Compound  Symmetry  System  Functional  Remark  Result  measured
GaSc2YN4  Pmm2  -  PET-OMAD-S (machine-learned potential)  -  lowest zone-center optical phonon frequency (negative if imaginary) 116.8 cm-1  -
HfAl2PbSe6  R-3  -  HSE06  -  formation energy from the elements -1.02 eV per atom  -
TiV2C  Cmcm  -  HSE06  -  formation energy from the elements -0.52 eV per atom  -
TlPbRbBr6  P312  (11-20)-plane biaxial strain: +1.5%  HSE06  -  calculated E_g (direct) 2.472 eV  -
Zn3Hg2Cd3S8  P3m1  at p = 4.5 GPa  r2SCAN  without LO-TO splitting  top zone-centre optical mode 364 cm-1  -
Ga2Si2S3O3  P1  lattice fixed to that of Al2Si2S3O3  DD-r²SCANH  -  calculated E_gap 3.28 eV  -
AgCsCl2  R-3m  -  SCAN0  -  calculated E_gap 6.00 eV  AgCsCl2 (Cmcm): optical gap 4.38 eV (powder, indirect, microcrystals grown with NaCl additive (Na/Ag = 0.5), Tauc plot)
Li4Pt2Ba  I4/mmm  -  PBEsol  -  density of states within about 0.2 eV of the Fermi energy 0.512 states/eV per atom  -